Calculated properties

## CsB3O5 (#19)
r2SCAN results
K_0: 30 GPa

## FeCoGe4 (#65)
r2SCAN results
rigidity modulus: 61.5 GPa
E: 157 GPa
Poisson's ratio: 0.28
ρ: 6.76 g cm⁻³
bulk modulus of elasticity: 116 GPa
elastic anisotropy (universal index): 3.5

## KCdClF2 (P4/mmm)
r2SCAN results
E above hull: 77 meV per atom
cohesive energy: 3.33 eV/atom
ρ: 3.68 g cm⁻³

## Sc3SiC3 (Cmcm)
r2SCAN results
Sc 3d projected DOS at the Fermi level (states/eV per Sc atom): 0.28
Si 3p projected DOS at the Fermi level (states/eV per Si atom): 0.15
C 2p projected DOS at the Fermi level (states/eV per C atom): 0.20

## CaCu4Si3 (#123)
r2SCAN results
unscreened free-carrier plasma energy ħω_p: 6.12 eV
minimum unscreened ħω_p over polarizations: 5.57 eV
lowest plasmon energy: 16.01 eV
negative of the ratio of the real to the imaginary part of the permittivity at 633 nm: 1.3
fraction of incident sunlight absorbed by an opaque specimen: 34 %
luminous transmittance of a 10 nm thick film: 55 %

## Ba2Au2Al (#12)
r2SCAN results
DOS at the Fermi level: 0.60 per eV per atom

## NaH2F3 (#62)
r2SCAN results
energy separation between the two highest valence bands: 0.00 eV

## CsRbGeO3 (C2/m)
r2SCAN results
volume per atom: 21 Å3/atom

## NaCoPu2O8 (#65)
r2SCAN results
theoretical E_g (with SOC): 0.00 eV

## ZrMnGe2 (#129)
r2SCAN results
real relative permittivity (n² − k²) at 633 nm: 3.8
dielectric loss factor ε″ at 633 nm wavelength: 25

## CuZnSb (#216)
r2SCAN results
volume per atom: 18 Å3/atom

## La3Ni2Sn7 (#65), 119Sn nuclear gamma resonance (NGR) spectrum
r2SCAN results
⟨δ⟩ relative to CaSnO3 or SnO2: 2.07 mm/s